Computed values

Calculations on wurtzite GaN with Lu on 25% of the cation sites (stress-free, one quasi-random Ga36Lu12N48 cell) with DFT (LDA) (remark: the same calculation in r2SCAN+rVV10 missed its lab check) yield an optical permittivity perpendicular to c of 6.12 and an optical permittivity along c of 6.27.